First-principles data

compound	space group	method	absorption threshold for vertical transitions at α = 1 μm⁻¹ [eV]	calculated absorption onset relative to the band gap [eV]	absorption threshold for vertical transitions at α = 10 μm⁻¹ [eV]	absorption coefficient at 589 nm from direct transitions [per μm]	η_max of an ideal 0.5 μm thick solar cell (direct transitions only) [%]
AsPS4	P-1	r2SCAN+rVV10 shifted to the HSE06 gap	3.19	0.08	3.46	0.00	2.8
C12HNF10	No. 5	r2SCAN+rVV10 shifted to the HSE06 gap	4.51	0.65	4.56	0.00	0.0